- BaSrCu2O4 (space group P4/mmm): r2SCAN+U barium electric field gradient (Vzz) -21.5 ×10²¹ V/m², asymmetry parameter η of the Ba EFG tensor 0.00, absolute value of the nuclear quadrupole coupling constant of barium 123 MHz, highest-frequency Ba NQR line 61.4 MHz, strontium electric field gradient (Vzz) -5.82 ×10²¹ V/m², asymmetry parameter η of the Sr EFG tensor 0.00
- hexagonal MnAuZn (space group P-62m): r2SCAN meta-GGA CIELAB lightness L* 84, a* 1, CIELAB b* (+ yellow, − blue) 8, CIELAB chroma C* 8
- Tm2Pd2Pb (space group P4/mbm): r2SCAN meta-GGA DOS(EF) (with SOC) 0.52 per eV per atom
- Ir2ZnIn (space group Fm-3m): r2SCAN meta-GGA 5d-projected electron count per Ir site in the occupied bands 8.3, centroid of the occupied Ir 5d PDOS (EF = 0) -2.40 eV, 3d-projected electron count per Zn site in the occupied bands 10, centroid of the occupied Zn 3d PDOS (EF = 0) -7.01 eV, 5s-projected electron count per In site in the occupied bands 1.2, centroid of the occupied In 5s PDOS (EF = 0) -7.01 eV